When In3Ga2AlSb6 (P2) is calculated with LDA, the theoretical gap between filled and empty levels is 0.000 eV. When a C_N center (next to 6 Sc) in Sc6AlN7 (R-3) (substituted fraction x = 1/14) is calculated with AK13, the theoretical widest gap near the Fermi level is 0.637 eV and the theoretical gap between filled and empty levels is 0.000 eV. We ran LDA on the (001) facet of MoAl2 (Cmcm) (thickness t = 11.0 Å) and found that its density of states within about 0.2 eV of the Fermi level is 0.618 states/eV per atom. When CaMnOS (Cmc21) is calculated with r2SCAN (remark: not the ground state), the theoretical widest gap near the Fermi level is 1.752 eV and the theoretical gap between filled and empty levels is 1.752 eV.